Calculated properties

[rev-vdW-DF2] amorphous SiO2 with 4.1 OH per nm², band of the rock of CH3 bonded to N (mixed with the bend of OH bonded to Si; the 2nd highest in wavenumber of 4 such; one mode per cell) at the reacting site after the step O-H* + O-Hf(C5H5)(NMe2)2* → (O)2Hf(C5H5)(NMe2)* + HNMe2 (earlier: HfCp(NMe2)3 binds at O-H and loses NMe2 as HNMe2), 1.5 nm² cell (remark: not checked against measurements; one small patch, and a learned potential made the glass; the product may have lower forms): per-cell infrared absorption intensity for light polarized normal to the surface = 0.1 km/mol
[DFT (PBEsol)] otherwise H-terminated Si(110), band of the Si-Si stretch of SiH3 bonded to Si (mixed with the motion of the slab's own bonds; one mode per cell) at the reacting site after the step SiH4(g) → SiH3* + H* (at two bonded surface atoms (bare Si and bare Si)), 1.3 nm² per periodic cell (remark: not checked against measurements; the product may have lower forms; less sure, as it couples to atoms that were held): per-cell infrared absorption intensity for light polarized normal to the surface = 0.2 km/mol